Computed values

r2SCAN run on TlBa (Pm-3m, #221) finished: total magnetic moment per atom = 0.00 μ_B/atom
r2SCAN+rVV10 run on TlNaO (Cm, #8) finished: total magnetic moment per atom = 0.00 μ_B/atom
r2SCAN+rVV10 run on Bi3CuCa5 (P6_3/mcm, #193) finished: total magnetic moment per atom = 0.00 μ_B/atom
r2SCAN run on CaCuZnP2 (P3m1) finished: total magnetic moment per atom = 0.00 μ_B/atom